Simulation summary

- Janus PtSSe [P3m1], freestanding sheet, 1 ML: optB88-vdW ΔH_f -0.33 eV per atom
- Zn4Si3GeN8 [P1], O substituting for N (site 6 of 8), 1 in 16: r²SCAN lattice constant a 5.097 angstrom, lattice parameter b 5.306 angstrom, cell length c 6.347 angstrom, ⟨d_NN⟩ (dopant site, 2-fold coordination) 1.733 angstrom, per-atom volume change ΔV/V_0 1.641 %
- Na3BSe3 [C2/c]: r²SCAN ΔH_f -0.97 eV per atom
- SnSi2Ge3 [P3m1], Bi_Sn center, 1/4 substitution: r²SCAN electronic density of states near the Fermi level (within about 0.4 eV) 0.153 states/eV per atom
- GaAlBP3 [Pm]: GGA-PBE m_h* (harmonic average over directions) 0.278 mₑ, energy of mixing ΔE_mix (reference states: Ga2BP3 and Al2BP3, both in space group Pm) 3.001 meV/atom
- Cd4S3O [Pm-3m]: DFT-LDA bulk modulus 103 GPa
- Mn2Zr Laves phase: GGA-PBEsol lattice constant a 4.857 angstrom, cell length c 8.094 angstrom, density ρ 8.079 g/cm3, average nearest-neighbour interatomic distance 2.555 angstrom, mean separation ⟨d⟩ between zirconium and its 16 closest neighbors 2.897 angstrom; vs experimental value: a = 5.03, c = 8.22 Å (MgZn2 type (C14))
- alpha-tin: GGA-PBEsol electronic density of states near the Fermi level (within about 0.4 eV) 0.088 states/eV per atom, maximum phonon frequency at Γ (simulation cell) 184.0 cm⁻¹
- SrTiSi2 [Pmc21]: GGA-PBEsol lattice constant a 3.668 angstrom, lattice parameter b 6.670 angstrom, cell length c 7.120 angstrom
- rocksalt lanthanum monotelluride [Fm-3m]: GGA-PBEsol electronic density of states near the Fermi level (within about 0.4 eV) 0.634 states/eV per atom
- LiFeO2 (lithium iron(III) oxide) [R-3m], (11-20) surface plane, 5.6 Å thin film: rigid-ion Morse (force field) E_surf 3.20 J/m2
- TiSSe [P6_3mc], freestanding sheet, number of layers: 5: PBE+D3(BJ) average nearest-neighbour interatomic distance 2.453 angstrom, distance between the outermost atomic planes 26.65 angstrom, average interlayer spacing 5.913 angstrom